Simulation summary

PET-OMat-S (machine-learned potential) run on Ti4MgO8(001) (F-43m), film thickness 8.4 Å finished: surface energy σ = 0.65 J/m²
hybrid DFT (HSE06) run on NbHf2TiO8 (Cmmm), V_O× (next to 2 Hf and 1 Nb), 24-atom supercell, elemental reference states (remark: doubtful: it includes the strain energy of another functional's geometry) finished: formation enthalpy = 7.58 eV